Calculated properties

The initial uptake of bis(cyclopentadienyl)dimethylhafnium after the inhibitor 3-hexyne (100 Pa; a full layer wherever it stays) on bare W(110) versus amorphous Si3N4 with surface densities of 4.3 nm⁻² NH2 and 4.3 nm⁻² NH (P_prec = 10 Pa) was studied in transition-state theory on r2SCAN+rVV10 (no better than guessing on published processes) (remark: this method missed its lab check on sticking probabilities; first steps on ideal surfaces, not a film's selectivity; one patch of a glass that a learned potential made; the slab has a lower form; this approach missed its lab check on selectivity; uptake on W(110) may be too low), where its log10 uptake rate on W(110) minus log10 uptake rate on Si3N4 at 150 °C equals -28.5, its log10 uptake rate on W(110) minus log10 uptake rate on Si3N4 at 250 °C equals -23.2 and its log10 uptake rate on W(110) minus log10 uptake rate on Si3N4 at 350 °C equals -20.0.